At the r2SCAN on HSE06 geometries level, carbon at the nitrogen position adjacent to titanium at the aluminum position in w-AlN (charge +1, spin 1/2, about C3v symmetry, nucleus: N with 1 Ti at 1.92 Å and 3 Al at 1.92 to 1.93 Å, 3.15 Å from the atom with the most spin, mean of 3 alike) (remark: in a test radical the isotropic part was over 25% off the all-electron value) shows an isotropic ¹⁴N hyperfine coupling a of -0.95 MHz and an axial ¹⁴N hyperfine coupling b (A∥ = a + 2b) of 0.08 MHz.